First-principles data

SiH4 on the (111) face of fluorinated bixbyite Y2O3 with 3.1 bridging F/nm² (associative (non-dissociative) adsorption at 0.52 nm⁻²) was studied in r2SCAN+rVV10, where its surface deformation energy equals 0.30 eV, its distortion energy of the adsorbate, E_dist,ads equals 0.97 eV, its adsorbate-surface interaction energy relative to the deformed fragments equals -1.94 eV, its non-local dispersion part of the adsorption energy equals -0.20 eV, its adsorption-induced change in zero-point energy equals 0.08 eV and its ω_max of the adsorbate (harmonic) equals 2036 1/cm.